Calculated properties

Within r²SCAN+rVV10, MgTiN2 (P3m1, No. 156) (remark: doubtful) is found to have a conduction-band effective mass of 1.37 mₑ.
C6H4ClNO (P21, No. 4) (-2% biaxial strain in the (100) plane) was studied in rVV10 (remark: doubtful), where its conduction-band effective mass equals 2.58 mₑ.